{"formula": "hydroxylated α-cristobalite SiO2(101) (single silanols, 4.9 OH/nm²)", "case": "band of the rock of NH2 bonded to N and Ru (mixed with the twist of NH2 bonded to N and Ru; one mode per cell) at the reacting site after the step O-Ru(EtCp)* + N2H4 → O-Ru(NHNH2)* + EtCpH (earlier: Ru(EtCp)(dmpd) binds at O-H and loses dmpd as Hdmpd; dmpd = 2,4-dimethylpentadienyl), 1.6 nm² cell", "xc": "r²SCAN+rVV10", "remark": "such values missed their lab check in r2SCAN+rVV10; the product may have lower forms; less sure, as it couples to atoms that were held", "harmonic wavenumber [cm-1]": 659, "harmonic wavenumber with D in place of H [cm-1]": 486}
{"formula": "hydroxylated monoclinic HfO2(-111), with 2.3 terminal OH and 2.3 bridging OH per nm²", "case": "band of the Hf-O stretch of O bonded to Hf and Mo (mixed with the skeletal bend at Mo bonded to four F and three O; symmetric Mo-F stretch of F bonded to Hf and Mo; one mode per cell) at the reacting site after the step O-MoF5* + H2O → O-MoF4(OH)* + HF (earlier: MoF6 binds at O-H and loses F as HF), 1.3 nm² cell", "xc": "DFT (PBEsol)", "remark": "such values missed their lab check in r2SCAN+rVV10; other bonds also changed, which the equation doesn't show; the product may have lower forms; less sure, as it couples to atoms that were held", "harmonic wavenumber [cm-1]": 389}
{"formula": "amorphous InGaZnO4 with 6.9 OH/nm²", "case": "band of the bend of OH bonded to Ga and In (the highest in wavenumber of 4 such; one mode per cell) at the reacting site before the step O-H* + MoO2Cl2 → O-MoO2Cl* + HCl, 1.2 nm² cell", "xc": "r²SCAN+rVV10", "remark": "such values missed their lab check in r2SCAN+rVV10; one small patch, and a learned potential made the glass", "harmonic wavenumber [cm-1]": 1052, "harmonic wavenumber with D in place of H [cm-1]": 778}
{"formula": "otherwise H-covered Si(110)", "case": "band of the symmetric Si-Cl stretch of Cl bonded to Si (one mode per cell) at the reacting site after the step SiHCl3(g) → SiHCl2* + Cl* (at two bonded surface atoms (bare Ge and bare Ge)), 1.3 nm² cell", "xc": "rev-vdW-DF2", "remark": "the product may have lower forms", "harmonic wavenumber [cm-1]": 497}